Compound & Space group & System & Theory & Remark & Result \\
\hline
the reaction CO2* → CO* + O* on Si-terminated tetragonal WSi2(112) & - & - & RPBE//rev-vdW-DF2 & not checked against measurements; the surface itself rearranges & reaction energy for separately adsorbed reactants and products 0.00 eV \\
aluminum substituting for zinc at the 180-degree domain wall on (11-20) in wurtzite ZnO & - & defect in the +1 charge state, armchair inversion domain wall, 1 defect/116 Å² of wall & HSE06 on r²SCAN+rVV10 geometries & not checked against measurements; uncorrected for its images' field, which can attract the wall & defect–domain-wall binding energy (positive = attractive) 0.049 eV; abs(E$_{domain}$ 1 − E$_{domain}$ 2) of the defect 0.001 eV \\
O-precovered Ru(0001) (0.25 ML, hcp sites, 2×2) & - & surface Ru atom (bonded to 9 Ru, and to O and C of the adsorbate; 1.2 Å below the adsorbate-free surface's top heavy atom; one of 3 alike) beside intact adsorbed W(CO)6, surface concentration Γ = 0.99 nm⁻² & PBEsol ΔSCF on r²SCAN+rVV10 geometries & its lab check passed, but had no case like this; at best metastable, as a reacted form is lower & binding energy E$_{b}$ of the ruthenium 3d5/2 level with respect to the Fermi energy after calibration to one experimental line 279.88 eV; ΔBE(Ru 3d5/2) vs. the substrate peak -0.12 eV \\
NiAl & Pm-3m & Ge on Al's site & PBEsol on r²SCAN geometries & not checked against measurements & defect formation energy of dissolved Ge, chemical potentials fixed by bulk Ge and bulk Al 0.87 eV \\